First-principles data

surface reaction SiH₂N(C(CH₃)(NCH₃))(CH₃)(ads) → Me-amd(ads) + SiH₂(ads) on RuSi(110) (CsCl structure type, Ru/Si termination), Me-amd: N,N'-dimethylacetamidinate
functional: harmonic transition-state theory on optB88-vdW//rev-vdW-DF2
remark: the same calculation in rev-vdW-DF2 missed its lab check on barriers
log10 of the forward rate constant in s⁻¹ (200 °C): 4.9
log10 of the forward rate constant in s⁻¹ (300 °C): 6.3
log10 of the forward rate constant in s⁻¹ (400 °C): 7.2
log10 of the backward rate constant in s⁻¹ (300 °C, per site at unit coverages): 9.3

amorphous HfO2 with 6.7 F per nm², RuO4 adsorbed, 1.19 nm² cell
functional: r2SCAN+rVV10
remark: one patch of a glass that a learned potential made; the slab has a lower form
change in the cell's dipole moment on adsorption (positive if its positive end points outward): 0.18 e Å
zero-point correction to the adsorption energy: 0.02 eV
harmonic entropy of adsorption (250 °C, 1 bar): -150 J/(mol K)

aluminum arsenide, Sb-for-Al substitution (SbAl), neutral charge state
functional: HSE06
remark: from a small supercell, whose images affect the defect strongly; the force constants are rough
on-site force constant of Sb (in any direction): 8.6 eV/Å²

tetragonal TaNi₃, r2SCAN-relaxed structure
functional: r2SCAN + Boltzmann transport with a constant mean free path
remark: this method missed its lab check
apparent carrier density from the size of the mean Hall coefficient at 295 K: 5.80 ×10²² cm⁻³
Hall mobility at 295 K per nm of mean free path: 0.805 cm²/(V s)